First-principles data

## As3Mo2 (P2_1/m, no. 11)
DFT-LDA results
remark: doubtful: it includes the strain energy of another functional's geometry
enthalpy of formation: -0.22 eV per atom

## Al16Rh7Ti6 (Fm-3m, no. 225)
r2SCAN meta-GGA results
enthalpy of formation: -0.81 eV per atom

## ordered Na0.75Li0.25BC (P-6m2, no. 187)
PET-OMAD-S (machine-learned potential) results
enthalpy of formation: -0.09 eV per atom

## Ag3Co2Cu3 (R-3m, no. 166)
PET-OMat-S (machine-learned potential) results
enthalpy of formation: 0.25 eV per atom

## Ca3Cu2Ga9 (Immm, no. 71)
GGA-PBEsol results
enthalpy of formation: -0.42 eV per atom

## CuGa5Ti4 (P4/m, no. 83)
PET-OMAD-S (machine-learned potential) results
enthalpy of formation: -0.45 eV per atom

## ZnSe (zinc selenide) (R3m, no. 160)
r2SCAN+SOC results
remark: doubtful: it includes the strain energy of another functional's geometry
enthalpy of formation: -0.84 eV per atom
expt.: ZnSe (zincblende, F-43m): formation enthalpy = -163.2 kJ/mol (300 K)

## Bi2S4Sb4Te5 (Cm, no. 8)
HSE06+D3(BJ) results
remark: doubtful: it includes the strain energy of another functional's geometry
enthalpy of formation: -0.23 eV per atom

## Cu2ZnZr (Fm-3m, no. 225)
WC results
remark: doubtful: it includes the strain energy of another functional's geometry
enthalpy of formation: -0.28 eV per atom

## AuAl (Pnma)
LDA+SOC results
enthalpy of formation: -0.49 eV per atom
expt.: AuAl (β): formation enthalpy = -77.4 kJ/mol, or -0.401 eV/atom

## AgGaSeTe (I2_12_12_1, no. 24)
DFT-LDA results
enthalpy of formation: -0.27 eV per atom

## Ca2InPdPt (C2, no. 5)
BEEF-vdW results
enthalpy of formation: -0.79 eV per atom

## CaLa5 (P4/mmm, no. 123)
r2SCAN+SOC results
remark: doubtful: it includes the strain energy of another functional's geometry
enthalpy of formation: 0.02 eV per atom

## Mo4Nb2TaW4 (C2/m, no. 12)
N12 results
remark: doubtful: it includes the strain energy of another functional's geometry
enthalpy of formation: -0.09 eV per atom

## N2RbV (Fd-3m, no. 227)
r2SCAN meta-GGA results
enthalpy of formation: -0.94 eV per atom

## AgAu2 (I4/mmm, no. 139)
HSE06 hybrid DFT results
remark: doubtful: it includes the strain energy of another functional's geometry
enthalpy of formation: -0.05 eV per atom

## Al4CuIr2 (P4/mmm, no. 123)
r2SCAN meta-GGA results
enthalpy of formation: -0.66 eV per atom

## ordered Ag2Al0.5Ga0.5 (P321, no. 150)
PET-OMat-S (machine-learned potential) results
enthalpy of formation: -0.07 eV per atom

## Ca2InMgO (P4/mmm, no. 123)
r2SCAN meta-GGA results
enthalpy of formation: -1.43 eV per atom

## CaFeIrP2 (I-4m2, no. 119)
r2SCAN meta-GGA results
enthalpy of formation: -0.80 eV per atom

## Ba3CuIr2Rh3Sn6 (F222, no. 22)
GGA-PBEsol results
remark: doubtful: it relaxed to a cell whose proportions differ from the given one's by over 8%
enthalpy of formation: -0.48 eV per atom

## C3MnSc3 (Cmcm, no. 63)
r2SCAN meta-GGA results
enthalpy of formation: -0.58 eV per atom

## Mo4TaTi2W2 (C2/m, no. 12)
GGA-PBEsol results
enthalpy of formation: -0.13 eV per atom

## S4ScTl5 (C2/m, no. 12), two-dimensional (2D) nanosheet, 1 layer
r2SCAN+rVV10 results
enthalpy of formation: -0.83 eV per atom

## HfSTe3W (Cm, no. 8)
rev-vdW-DF2 results
remark: doubtful: it includes the strain energy of another functional's geometry
enthalpy of formation: -0.47 eV per atom

## FePt6 (Immm)
GGA-PBEsol results
enthalpy of formation: -0.09 eV per atom

## ordered Mg0.5Cd2.5Y4Ag (I4/mmm, no. 139)
r2SCAN meta-GGA results
enthalpy of formation: -0.37 eV per atom

## HgO (P3221)
r2SCAN meta-GGA results
remark: doubtful: it includes the strain energy of another functional's geometry
enthalpy of formation: -0.40 eV per atom
expt.: formation enthalpy = -90.5 kJ/mol (yellow, hexagonal)

## Ni4P2Sr (Cmmm, no. 65)
GGA-PBEsol results
enthalpy of formation: -0.64 eV per atom

## BrH2Lu (R-3m, no. 166)
rev-vdW-DF2 results
remark: doubtful: it includes the strain energy of another functional's geometry
enthalpy of formation: -1.21 eV per atom

## ordered Sc0.375Ga0.625N (I-4m2, no. 119)
HSE06 hybrid DFT results
enthalpy of formation: -0.96 eV per atom

## Mo2N4NbTi (P-6m2, no. 187)
HSE06 hybrid DFT results
remark: doubtful: it includes the strain energy of another functional's geometry
enthalpy of formation: -0.88 eV per atom